DFT results

GGA-PBEsol predicts that Hf3ZrN2Te2 [P3m1] has a volume of 17 Å³/atom.

r²SCAN+rVV10 gives MgSnSi2O6 [R-3] (R3-ordered, unlike-pair fraction 25%) a volume of 11 Å³/atom.

GGA-PBEsol gives CoPt2Ni9 [P-3m1] (-0.5% biaxial strain in the (0001) plane) a volume of 11 Å³/atom.

GGA-PBEsol gives Zn3SiO [Imma] a volume of 15 Å³/atom.

GGA-PBEsol predicts that W3SiC [Cmcm] has a volume of 13 Å³/atom.

GGA-PBEsol gives BaRhSeO6 [P312] a volume of 14 Å³/atom.

PET-OMat-S (machine-learned potential) predicts that Hf2CN [C2/m] (1.5 GPa) has a volume of 12 Å³/atom.

r²SCAN predicts that CaMg2S3 [C2/m] has a volume of 19 Å³/atom.

SevenNet-l3i5 (machine-learned potential) predicts that CaGaSn [P63/mmc] has a volume of 26 Å³/atom.

MACE-MPA-0 (machine-learned potential) predicts that Fe6Co2PdNi [P4mm] has a volume of 12 Å³/atom.

rMS-RPBEl gives BaTiH4 [R-3m] a volume of 12 Å³/atom.

r²SCAN-L gives Sc6AlSn [P4/mmm] a volume of 22 Å³/atom.